Calculated properties

r²SCAN+rVV10 predicts that the reaction C=C + HCl → C(Cl)-CH of one molecule with one C=C bond in amorphous C96H54 (a-C:H, [H] = 36 at.%) (at one 1.32 Å bond picked as typical, with the attacked C bonded to 3 C, and the double bond's other C to 1 H and 2 C at angles of 117° and 122° to the bond, with the molecule beside it, before it reacts) (remark: the glass is a bond-switching model) has an atoms-in-molecules (AIM) charge on the C undergoing attack of 0.07 e, a Bader charge, other C of the double bond of -0.14 e, a Bader effective charge of the Cl atom originating from the molecule of -0.35 e and a transferred-H Bader charge of 0.32 e.